{"formula": "normal Si-Si linkage near the interface of Si-lattice-matched strained Si0.75Ge0.25(001) with SiO2", "case": "1.6 Å into the Si0.75Ge0.25 from interface 1", "xc": "HISS", "remark": "one site in one model; one charge is only metastable; the same calculation in HSE06 missed its lab check", "transition level above valence band of Si0.75Ge0.25 (+2/+1) [eV]": -0.19, "transition level above valence band of Si0.75Ge0.25 (+2/0) [eV]": -0.61, "transition level above valence band of Si0.75Ge0.25 (+1/0) [eV]": -1.02}